* Na<sub>3</sub>VOS<sub>3</sub> [Cmc2<sub>1</sub>, #36], (1 1 0)-oriented surface, outermost layer NaS, subsurface Na, from the bulk band edges: r2SCAN electron affinity 3.5 eV
* Zr<sub>1.25</sub>Y<sub>3.75</sub>Si<sub>3</sub> [P6<sub>3</sub>/mcm, #193], random alloy: r2SCAN formation energy -0.7 eV/atom